First-principles data

r2SCAN predicts that the (113) surface of Pt5SiSb (P4/mmm) has a surface energy of 1.3 J/m2.
r2SCAN gives the (113) La2Ni4AlSi3 surface (P-4m2) (no spin) a surface energy of 1.5 J/m2.
r2SCAN predicts that the (110) Sr4Al6O12S surface (I-43m) (remark: may be polar) has a surface energy of 1.4 J/m2.
r2SCAN predicts that the (110) NdNi2Bi2 surface (P4/nmm) (no spin) has a surface energy of 0.8 J/m2.
r2SCAN+rVV10 gives the (010) surface of BiInO4 (Cmmm) a surface energy of 0.8 J/m2.
r2SCAN gives the (001) Ta4MoFe surface (P4/mmm) a surface energy of 2.9 J/m2.
r2SCAN predicts that the (111) TaMoB2 surface (Amm2) has a surface energy of 2.8 J/m2.
r2SCAN predicts that the (101) MnOs surface (Pmma) has a surface energy of 2.8 J/m2.
r2SCAN gives the (011) surface of Ti6MnRu5 (Immm) (no spin) a surface energy of 3.0 J/m2.
r2SCAN predicts that the (110) Sc2CuSi3 surface (Fmmm) has a surface energy of 1.3 J/m2.
r2SCAN predicts that the (10-1) surface plane of Y2(SeO3)2(SeO4) (C2/c) (remark: perhaps lowered by a distortion) has a surface energy of 0.4 J/m2.
r2SCAN gives the (010) surface of Ag2CdSiTeS3 (Cm) a surface energy of 0.4 J/m2.
r2SCAN gives the (211) Ti6Al2N surface (I4/mmm) a surface energy of 2.2 J/m2.
r2SCAN+rVV10 gives the (21-30) Na2OsO4 surface (P-62m) (remark: may be polar) a surface energy of 0.7 J/m2.
r2SCAN+U gives the (110) orthorhombic nickel arsenate surface a surface energy of 1.2 J/m2.
r2SCAN+rVV10 predicts that the (113) ordered Mg0.5Zn0.5Se surface (P-4m2) has a surface energy of 0.7 J/m2.
r2SCAN gives the (111) half-Heusler ZrCoSb surface (no spin) (remark: may be polar) a surface energy of 1.9 J/m2.
r2SCAN+rVV10 predicts that the (102) NaLa(CO3)2 surface (Pmc2_1) (remark: may be polar) has a surface energy of 0.8 J/m2.
PBEsol gives the (0001) Zr2PbC surface (P6_3/mmc) a surface energy of 1.6 J/m2.
r2SCAN+rVV10 gives the (100) KInTe2 surface (I4/mcm) a surface energy of 0.3 J/m2.
r2SCAN+rVV10 gives the (110) orthorhombic magnesium silicon nitride surface (Pna2_1) (remark: may be polar) a surface energy of 2.6 J/m2.
r2SCAN+rVV10 gives the (001) surface of As4S5 (P21/m) a surface energy of 0.2 J/m2.
r2SCAN+U gives the (100) Ba4FeNbO8 surface (P2_1/c) a surface energy of 0.6 J/m2.
r2SCAN gives the (111) strontium hexafluorozirconate surface (Cmme) a surface energy of 0.6 J/m2.